compound; space group; case; theory; intraband plasma energy ħω_p [eV]
Rb₄Au₇Tl₂; No. 166; -; r²SCAN, from the optical spectrum; 2.30
Nb₂In₇C; No. 166; wavelength: 633, thickness: 10; PBEsol, from the optical spectrum; 5.26